{"compound": "CrSi₄P₄", "space_group": "P1", "method": "DFT (r2SCAN)", "average Bader charge of Cr [e]": 0.82, "average Bader charge of Si [e]": 1.37, "average Bader charge of P [e]": -1.57}
{"compound": "HfTiNiRh", "space_group": "F4̄3m", "method": "DFT (r2SCAN)", "average Bader charge of Hf [e]": 1.54, "average Bader charge of Ti [e]": 1.38, "average Bader charge of Ni [e]": -1.08, "average Bader charge of Rh [e]": -1.85}
{"compound": "Rb₃LaTe₂O₉", "space_group": "P6₃/mmc", "method": "DFT (r2SCAN)", "average Bader charge of Rb [e]": 0.87, "average Bader charge of La [e]": 2.24, "average Bader charge of Te [e]": 3.35, "average Bader charge of O [e]": -1.28}
{"compound": "BaZn2In9", "space_group": "P6/mmm", "method": "DFT (r2SCAN)", "average Bader charge of Ba [e]": 1.26, "average Bader charge of Zn [e]": -0.16, "average Bader charge of In [e]": -0.10}
{"compound": "Ca₃AlSb₃", "space_group": "Pnma", "method": "r²SCAN+rVV10", "average Bader charge of Ca [e]": 1.41, "average Bader charge of Al [e]": 1.57, "average Bader charge of Sb [e]": -1.94}
{"compound": "ScAu2Sb", "space_group": "P4/mmm", "method": "DFT (r2SCAN)", "average Bader charge of Sc [e]": 1.59, "average Bader charge of Au [e]": -0.62, "average Bader charge of Sb [e]": -0.36}
{"compound": "BaPd₂S₃", "space_group": "P4₁2₁2", "method": "DFT (r2SCAN)", "average Bader charge of Ba [e]": 1.53, "average Bader charge of Pd [e]": 0.31, "average Bader charge of S [e]": -0.71}
{"compound": "HfCoPtZn", "space_group": "F4̄3m", "method": "DFT (r2SCAN)", "average Bader charge of Hf [e]": 1.73, "average Bader charge of Co [e]": -0.29, "average Bader charge of Pt [e]": -1.69, "average Bader charge of Zn [e]": 0.25}
{"compound": "CoNi₃", "space_group": "P6₃/mmc", "method": "DFT (r2SCAN)", "average Bader charge of Co [e]": 0.23, "average Bader charge of Ni [e]": -0.08}
{"compound": "Pr₅Ru₁₉P₁₂", "space_group": "P6̄2m", "method": "DFT (r2SCAN)", "average Bader charge of Pr [e]": 1.59, "average Bader charge of Ru [e]": -0.15, "average Bader charge of P [e]": -0.42}
{"compound": "ordered LaIn₀.₇₅Ga₀.₂₅", "space_group": "Pmm2", "method": "DFT (r2SCAN)", "average Bader charge of La [e]": 1.32, "average Bader charge of In [e]": -1.30, "average Bader charge of Ga [e]": -1.35}
{"compound": "BaCaLa₂Pt", "space_group": "P4/mmm", "method": "DFT (r2SCAN)", "average Bader charge of Ba [e]": 0.58, "average Bader charge of Ca [e]": 1.21, "average Bader charge of La [e]": 0.41, "average Bader charge of Pt [e]": -2.62}
{"compound": "plutonium monosilicide", "space_group": "Pnma", "method": "DFT (r2SCAN)", "average Bader charge of Pu [e]": 1.04, "average Bader charge of Si [e]": -1.04}
{"compound": "LaZr₂", "space_group": "Cmcm", "method": "DFT (r2SCAN)", "average Bader charge of La [e]": 0.40, "average Bader charge of Zr [e]": -0.20}
{"compound": "RaS", "space_group": "Fm-3m", "method": "r²SCAN+rVV10", "average Bader charge of Ra [e]": 1.49, "average Bader charge of S [e]": -1.49}
{"compound": "Sr₆Sn₂Si", "space_group": "P6̄2m", "method": "DFT (r2SCAN)", "average Bader charge of Sr [e]": 1.27, "average Bader charge of Sn [e]": -2.51, "average Bader charge of Si [e]": -2.59}
{"compound": "C₁₆H₆S₆", "space_group": "P2₁/c", "method": "r²SCAN+rVV10", "average Bader charge of C [e]": -0.14, "average Bader charge of H [e]": 0.09, "average Bader charge of S [e]": 0.29}
{"compound": "C₁₄H₁₃N₅OZn", "space_group": "P1̄", "method": "r²SCAN+rVV10", "average Bader charge of Zn [e]": 1.36, "average Bader charge of C [e]": 0.18, "average Bader charge of O [e]": -1.27, "average Bader charge of N [e]": -0.68, "average Bader charge of H [e]": 0.06}
{"compound": "PrZn₂", "space_group": "Imma", "method": "DFT (r2SCAN)", "average Bader charge of Pr [e]": 1.33, "average Bader charge of Zn [e]": -0.66}
{"compound": "Hf₄Pt₃Au", "space_group": "Pm", "method": "DFT (r2SCAN)", "average Bader charge of Hf [e]": 1.84, "average Bader charge of Pt [e]": -1.91, "average Bader charge of Au [e]": -1.63}
{"compound": "Y8Te4SeS3", "space_group": "R-3m", "method": "r²SCAN+rVV10", "average Bader charge of Y [e]": 1.65, "average Bader charge of Te [e]": -1.44, "average Bader charge of Se [e]": -1.74, "average Bader charge of S [e]": -1.89}
{"compound": "Gd₆AmO₁₂", "space_group": "R3̄", "method": "DFT (r2SCAN)", "average Bader charge of Gd [e]": 2.15, "average Bader charge of Am [e]": 2.51, "average Bader charge of O [e]": -1.29}
{"compound": "InTa4Te8", "space_group": "F-43m", "method": "r²SCAN+rVV10", "average Bader charge of In [e]": 0.75, "average Bader charge of Ta [e]": 1.20, "average Bader charge of Te [e]": -0.70}
{"compound": "Cu₄Zn₅Al", "space_group": "C2/m", "method": "DFT (r2SCAN)", "average Bader charge of Cu [e]": -0.47, "average Bader charge of Zn [e]": 0.09, "average Bader charge of Al [e]": 1.44}
{"compound": "Y₄AgC₂", "space_group": "Cmcm", "method": "DFT (r2SCAN)", "average Bader charge of Y [e]": 1.60, "average Bader charge of Ag [e]": -1.77, "average Bader charge of C [e]": -2.31}
{"compound": "Y6CoIn2", "space_group": "Fm-3m", "method": "DFT (r2SCAN)", "average Bader charge of Y [e]": 1.17, "average Bader charge of Co [e]": -2.37, "average Bader charge of In [e]": -2.22}
{"compound": "NaAgZrSe₃", "space_group": "P2₁/m", "method": "DFT (r2SCAN)", "average Bader charge of Na [e]": 0.88, "average Bader charge of Ag [e]": 0.14, "average Bader charge of Zr [e]": 2.04, "average Bader charge of Se [e]": -1.02}
{"compound": "CaAg2Ge", "space_group": "Cmc21", "method": "DFT (r2SCAN)", "average Bader charge of Ca [e]": 1.41, "average Bader charge of Ag [e]": -0.41, "average Bader charge of Ge [e]": -0.58}
{"compound": "Sc₆Zn₅Ge", "space_group": "Cmmm", "method": "DFT (r2SCAN)", "average Bader charge of Sc [e]": 1.43, "average Bader charge of Zn [e]": -1.34, "average Bader charge of Ge [e]": -1.89}
{"compound": "SrAlSi₂", "space_group": "Pnma", "method": "DFT (r2SCAN)", "average Bader charge of Sr [e]": 1.37, "average Bader charge of Al [e]": 1.69, "average Bader charge of Si [e]": -1.53}
{"compound": "Sb₄O₂S₃", "space_group": "P1̄", "method": "r²SCAN+rVV10", "average Bader charge of Sb [e]": 1.29, "average Bader charge of O [e]": -1.27, "average Bader charge of S [e]": -0.88}
{"compound": "Mn₃Ga₄", "space_group": "C2/m", "method": "DFT (r2SCAN)", "average Bader charge of Mn [e]": 0.26, "average Bader charge of Ga [e]": -0.20}